At the r2SCAN level, an O atom (bonded to 2 Ga and 1 Zn; 3.34 Å from the defect) at an O vacancy (charge 0; the missing O was bonded to 1 In and 2 Zn; nearest metals In at 1.7 Å, Zn at 1.7 Å, Zn at 2.9 Å, Ga at 3.1 Å and Ga at 3.3 Å) in amorphous InGaZnO4 of low density (5.24 g/cm³) (remark: such values missed their lab check; a learned potential made the glass) shows a quadrupole coupling C_Q of ¹⁷O of -4.15 MHz and a field-gradient asymmetry η of 0.58.
According to rev-vdW-DF2, the reaction CH3OH* → CH3* + OH* on Al-terminated RuAl(100) (remark: not checked against measurements) has a reaction energy (each species adsorbed separately) of -1.67 eV.
According to ωB97M-V without VV10//ωB97X-D3(BJ), gaseous RuCl(OH) (name: chloro(hydroxo)ruthenium) has a dipole moment of 2.42 D.
At the PBEsol at r2SCAN's lattice level, a Ge–N defect pair (GeSi–NO) in α-quartz SiO$_{2}$ (charge +1, C1 symmetry, atom: the defect's N, with 1 Si and 1 Ge as neighbours) shows a single-atom (Einstein) wavenumber (stiffest axis, with all other atoms held) of 812 cm-1.
At the PBEsol level, the band of the bend of GeH bonded to three Si (2 modes per cell) at the reacting site after the step AsH3(g) → AsH2* + H* (at neighbouring atoms of two dimers in one row (bare Ge and bare Ge)) on pristine Si(001)(2×1) (in-plane cell area of 2.4 nm²) (remark: the product may have lower forms) shows a harmonic wavenumber (intensity-weighted mean) of 531 cm-1.
At the r2SCAN+rVV10 level, HfO$_{2}$:Ti (Pca2₁, Ti on 6.25% of cation sites) ((001) thin film, in-plane biaxial strain -1%, one Hf$_{30}$Ti$_{2}$O$_{64}$ quasirandom supercell, homogeneous ferroelectric switching along the Pbcm path in which O²⁻ penetrates the cation planes) shows a mean travel of the anions relative to the cations of 0.678 Å and an effective charge of an anion over its travel of -2.01 e.
At the r2SCAN+rVV10 level, an m-ZrO$_{2}$ (111) slab in vacuum (P21/c, 5 cation layers) (2 × (O → NH) per face per cell, cell area 49 Å²) (remark: not checked against measurements) shows a change from the bulk in the spacing between cation layers 1 and 2 (counted from the surface, mean of both faces) of -1.4 % and a change from the bulk in the spacing between cation layers 2 and 3 (counted from the surface, mean of both faces) of 0.1 %.
According to r2SCAN, an O atom (bonded to 1 In, 1 Ga and 2 Zn; 3.01 Å from the defect) at an O vacancy (charge +2; the missing O was bonded to 2 In, 1 Ga and 1 Zn; nearest metals In at 2.4 Å, In at 2.5 Å, Zn at 2.6 Å, Ga at 2.8 Å and Zn at 2.9 Å) in amorphous In-Ga-Zn oxide (In:Ga:Zn = 2:1:3) (remark: not checked against measurements; a learned potential made the glass; without the cell's charged background, about 0.2 eV higher per unit of positive charge; with the core hole its sign may differ) has an initial-state O 1s binding-energy shift (relative to its element's mean in the defect-free film) of 0.30 eV and an initial-state O 1s binding-energy shift (relative to the same atom without the defect) of 0.01 eV.
According to ωB97M-V//ωB97X-D3(BJ), the gas-phase dissociation HfF4(SMe2)⁻ (in loosely held pieces) → HfF4⁻ + Me2S (remark: not checked against measurements) has a dissociation energy at 0 K of 1.06 eV.
According to r2SCAN+rVV10, a C atom (in C6H14N; bonded to 3 H and C; one of 4 alike) of the adsorbed product of the step SiH3(NiPr2) → SiH3* + NiPr2* on bare Mo(110) (coverage 0.89 per nm²) (remark: the product may have lower forms) has a bond length C-H of 1.09 Å, a bond length C-C of 1.52 Å and a height above the adsorbate-free surface's top heavy atom of 3.8 Å.
At the r2SCAN level, an O atom (neighbours Zn at 1.97 Å (which has 4 O), Zn at 2.00 Å (4 O), Zn at 2.02 Å (5 O), In at 2.11 Å (6 O)) in amorphous In-Zn oxide (In:Zn = 1:3) (defect-free, quenched sample 1) (remark: not checked against measurements; a learned potential made the glass) shows an initial-state O 1s binding-energy shift (relative to its element's mean in the defect-free film) of 0.02 eV.
According to r2SCAN+rVV10, a shorted capacitor of tetragonal (P4mm) PbTiO3 (001) between V(001) electrodes (17 cation planes thick, ending in PbO, bcc V strained to fit the film, abrupt single-domain model, planes counted from the interface that the polarization points away from) (remark: not checked against measurements; the electrode is strained by up to 7.9%) has an out-of-plane polar cation-anion offset in cation plane 13 of 0.50 Å, an out-of-plane polar cation-anion offset in cation plane 14 of 0.36 Å, an out-of-plane polar cation-anion offset in cation plane 15 of 0.47 Å, an out-of-plane polar cation-anion offset in cation plane 16 of 0.41 Å and an out-of-plane polar cation-anion offset in cation plane 17 of 0.10 Å.
According to optB88-vdW//rev-vdW-DF2, CH$_{3}$NH* dissociation to CH$_{3}$N* + H* at the (111) surface of rhodium (remark: the same calculation in rev-vdW-DF2 missed its lab check) has an activation barrier from the adsorbed reactant of 0.88 eV.
At the transition-state theory on HSE06-D3(BJ)//r2SCAN+rVV10 (no better than guessing on published processes) level, the initial uptake of MoO2Cl2 after the inhibitor (dimethylamino)trimethylsilane (100 Pa; a layer with a one-molecule gap in each cell wherever it stays) on Si(100)-(2×1), with one OH and one H on each dimer, and every OH on the same side of the row versus amorphous HfO2 with 6.7 OH per nm² (gas-phase precursor at a pressure of 10 Pa) (remark: r2SCAN+rVV10 missed its lab check on sticking probabilities; first steps on ideal surfaces, not a film's selectivity; one patch of a glass that a learned potential made; this approach missed its lab check on selectivity; uptake on hydroxylated Si is rough) shows a log10 of the uptake rate on hydroxylated Si over that on HfO2 (250 °C) of -4.7.
At the r2SCAN level, a Ga atom (bonded to 4 O and 1 H; to 4 O without the defect; 1.75 Å from the defect) at an O vacancy holding one H (charge -1; as H on metal; the missing O was bonded to 1 In, 2 Ga and 1 Zn; nearest metals Ga at 1.8 Å, In at 2.0 Å, In at 2.2 Å, Zn at 2.5 Å and In at 3.2 Å) in amorphous In-Ga-Zn-O (In:Ga:Zn = 1:2:1) (remark: not checked against measurements; a learned potential made the glass; the structure isn't a minimum in HSE06; metals trap two of the electrons, and in HSE06 such forms are almost never as stable as charge +1; without the cell's charged background, about 0.2 eV higher per unit of positive charge; with the core hole its sign may differ) shows an initial-state Ga 1s binding-energy shift (relative to its element's mean in the defect-free film) of -0.29 eV and an initial-state Ga 1s binding-energy shift (relative to the same atom without the defect) of -0.03 eV.
At the HSE06 on r2SCAN geometries level, an O atom (neighbours Ga at 2.00 Å (which has 4 O), Ga at 2.12 Å (5 O), In at 2.21 Å (5 O), In at 2.32 Å (6 O); 2.07 Å from the defect) at an O vacancy (charge +1; the missing O was bonded to 3 In and 1 Ga; nearest metals Ga at 2.1 Å, In at 2.1 Å, In at 2.3 Å, In at 2.5 Å and Ga at 3.3 Å) in amorphous indium gallium oxide with an atomic In:Ga ratio of 1:1 (remark: not checked against measurements; a learned potential made the glass; this form is never the stable one in HSE06) shows an isotropic ¹⁷O hyperfine coupling of -70.8 MHz, a principal ¹⁷O hyperfine value (smallest in size) of -61.8 MHz, a principal ¹⁷O hyperfine value (middle in size) of -62.5 MHz and a principal ¹⁷O hyperfine value (largest in size) of -88.1 MHz.